Simulation summary

[r2SCAN] rhombohedral KNbO3, selenium incorporated on the niobium sublattice, substituted fraction x = 1/9: substitutional energy = 9.51 eV
[optB88-vdW] Hf6CN in P-31c, zirconium incorporated on the hafnium sublattice, substituted fraction x = 1/24 (remark: doubtful: it includes the strain energy of another functional's geometry): substitutional energy = 0.01 eV
[TM] SrCaMnSe3 in Cmcm, Ag substituting for Mn, 1 in 6 (remark: not the ground state; doubtful: it includes the strain energy of another functional's geometry): substitutional energy = 0.82 eV
[r2SCAN+D3(BJ)] Pt5S2Se3Te5 in P3m1, P substituting for Te (site 4 of 5), 1 in 15: substitutional energy = 0.30 eV
[HSE06] Ta3AlC2 MAX phase, silicon incorporated on the carbon sublattice, substituted fraction x = 1/16: substitutional energy = 4.35 eV
[PBEsol] SnGeTe2 in C2, antimony incorporated on the tin sublattice (site 2 of 3), substituted fraction x = 1/9 (remark: doubtful): substitutional energy = 0.75 eV
[SevenNet-0 (machine-learned potential)] K3SeO4F in I4/mcm, Cl substituting for F, 1 in 4: substitutional energy = 1.47 eV
[rev-vdW-DF2] BaIr2 in P4332, Si substituting for Ir, 1 in 16 (remark: doubtful: it includes the strain energy of another functional's geometry): substitutional energy = -0.96 eV
[r2SCAN+SOC] Ti2PtNiGe2 in P-4m2, Bi substituting for Ge, 1 in 8 (remark: doubtful: it includes the strain energy of another functional's geometry): substitutional energy = 1.93 eV
[r2SCAN+D3(BJ)-ATM] TiAu3Zn2 in P4/mmm, magnesium incorporated on the zinc sublattice, substituted fraction x = 1/8: substitutional energy = -0.73 eV
[PBEsol] AuCuSn2 in P-1, indium incorporated on the gold sublattice (site 1 of 2), substituted fraction x = 1/6: substitutional energy = 0.88 eV
[PBEsol] chalcopyrite CuInTe2, rhodium incorporated on the copper sublattice, substituted fraction x = 1/8 (remark: doubtful): substitutional energy = 0.74 eV